Compound	Space group	Case	Method	Remark	Result	experimental value
Li₂UTe₃	C2/m, #12	-	GGA-PBEsol	-	lattice constant a 7.321 Å; lattice constant b 12.68 Å; lattice constant c 7.291 Å; density 6.610 g/cm³; mean distance to the nearest neighbour 2.961 Å; β of the conventional cell 109.5 °	-
enargite-type copper selenophosphate	-	substitutional Ga on the Cu site (site 1 of 2), 1 out of 12	rVV10	-	computed gap between filled and empty levels 0.000 eV	-
Y₄Ge₇	P2₁, #4	substitutional Sb on the Ge site (site 2 of 7), 1 out of 28	GGA-PBEsol	doubtful: the cells may differ in a second way, such as a distortion that only some of them made, so their differences needn't come from the stated change	substitution energy 0.4 eV	-
Sc₃Rh₂Al	P4/mmm, #123	(101) surface, 12.3 Å slab	HSE	doubtful: it includes the strain energy of another functional's geometry	surface energy 1.9 J/m2	-
zirconium monophosphide	R3m, #160	neutral P vacancy (site 2 of 2), 28-atom host supercell, P-rich regime	HSE	doubtful: it includes the strain energy of another functional's geometry	formation energy 4.0 eV	-
Y₂SSe₂	Immm, #71	-	r²SCAN	-	computed band gap 1.5 eV	-
gallium sesquitelluride	Cm, #8	neutral Te vacancy (2-fold site), 35-site supercell	HSE	-	computed widest gap near the Fermi level 1.033 eV; computed gap between filled and empty levels 1.033 eV	undoped Ga2Te3 (F-43m): band gap = 1.1 eV (298 K)
NiCu₂Al	I-4m2, #119	(100) surface, 7.2 Å slab	GGA-PBEsol	-	work function 4.6 eV	-
Y2Se3	C2/c	(010) surface, 18.0 Å film	HSE	-	computed band gap 2.4 eV	-
TiNiAl₂	P3m1, #156	-	PET-OMat-S (machine-learned potential)	-	lowest optical phonon at the zone centre (negative if imaginary) 101.5 cm⁻¹	-
Pb4CdS3Se2	I4mm	-	GGA-PBEsol	-	elastic constant C44 13.54 GPa; Poisson's ratio (Hill average) 0.295; longitudinal speed of sound in a polycrystal 3.459 km/s; transverse speed of sound in a polycrystal 1.864 km/s; elastic Debye temperature 210.1 K	-
titanium(III) nitride	-	substitutional Sc on the Ti site, with 6.25% scandium	LDA (VWN)	-	density of states within about 0.4 eV of the Fermi level 0.402 states/eV per atom	-